First-principles data

DFT (PBEsol) run on HfMoCN (11-20) surface (P3m1, No. 156), film thickness 9.0 Å finished: density of states within about 0.2 eV of the Fermi level = 0.590 states/eV per atom
DFT (PBE) run on NaCl-type lithium fluoride (001) surface, film thickness 9.8 Å finished: calculated smallest direct gap = 6.980 eV [experiment: bulk LiF (Fm-3m): band gap = 13.6 eV (direct)]
DFT (PBEsol) run on Ta3NbW2C6 (P-62m) finished: density of states within about 0.4 eV of the Fermi level = 0.601 states/eV per atom, energy of mixing from TaNbC2 and TaWC2 in the P-6m2 structure = 11.62 meV/atom
DFT (PBE) run on KBa4Sb3O (I4/mcm, No. 140), neutral Ba interstitial, cell size N_atoms = 36 finished: net spin moment of the cell = 1.997 μB, largest spin moment on one atom = 0.073 μB
DFT (LDA) run on BP (boron monophosphide) (P63/mmc, No. 194), freestanding sheet, 2 monolayers finished: cleavage energy = 0.2 J/m2
DFT (PBE) run on CoNiAl2 (P4/mmm), (110) surface, 6.0 Å film finished: density of states within about 0.2 eV of the Fermi level = 0.657 states/eV per atom
PBE+D3(BJ) run on ordered In0.25Ga0.75Se0.5S0.5 (P3m1, No. 156), Cl substituting for Se (site 2 of 2), on 1 of 8 sublattice sites (remark: doubtful: the moment doesn't fit the electron count, so bands are partly filled on this k-mesh) finished: net spin moment of the cell = 0.648 μB, largest spin moment on one atom = 0.046 μB
vdW-DF-C09 run on LaZrBr2 (R3m), sheet, 2 layers finished: calculated band gap = 0.0 eV
DFT (PBE) run on Zn5S2Se2Te (I-4m2), (100) surface, 6.1 Å film finished: surface energy = 0.3 J/m2
HSE06@PBE run on ordered SnSe1.25S0.75 (Cm, No. 8) finished: calculated smallest direct gap = 1.431 eV
HSE06@PBE run on ordered Ge0.5Si0.5SSe (P1, No. 1) finished: calculated widest gap near the Fermi level = 2.666 eV, calculated gap between filled and empty levels = 2.666 eV
DFT (r2SCAN) run on ordered Sn0.25Ge0.25Si0.5O2 (P1, No. 1) finished: electron effective mass = 0.66 m_e
rev-vdW-DF2 run on ZrPtS2Te2 (Pm) finished: density of states within about 0.2 eV of the Fermi level = 0.193 states/eV per atom
DFT (PBEsol) run on ScHfSi (10-10) surface (P63/mmc, No. 194), film thickness 12.1 Å finished: work function = 3.4 eV
DFT (r2SCAN) run on Al5Ga3Te3Se3S2 (Pm) finished: hole mass (harmonic mean over directions) = 0.347 m_e
revPBE+D3(BJ) run on CaZn2As2 (11-20) surface (P-3m1, No. 164), film thickness 8.4 Å finished: ionization potential = 3.9 eV